Simulation summary

Calculations on an isolated pair of neutral Ru and Tl atoms (lowest electronic state found, spin-unrestricted) with scalar-relativistic r2SCAN yield an excess of α over β electrons at an interatomic distance of 0.4 Å of 3, an excess of α over β electrons at an interatomic distance of 0.45 Å of 3, an excess of α over β electrons at an interatomic distance of 0.5 Å of 1, an excess of α over β electrons at an interatomic distance of 0.6 Å of 1, an excess of α over β electrons at an interatomic distance of 0.7 Å of 1 and an excess of α over β electrons at an interatomic distance of 0.8 Å of 1.

With scalar-relativistic r2SCAN, we obtain for a two-atom system of uncharged Cs and Os in free space (lowest electronic state found, spin-unrestricted) an excess of α over β electrons at an interatomic distance of 1.5 Å of 1, an excess of α over β electrons at an interatomic distance of 1.6 Å of 1, an excess of α over β electrons at an interatomic distance of 1.8 Å of 1, an excess of α over β electrons at an interatomic distance of 2 Å of 1, an excess of α over β electrons at an interatomic distance of 2.2 Å of 3 and an excess of α over β electrons at an interatomic distance of 2.4 Å of 3.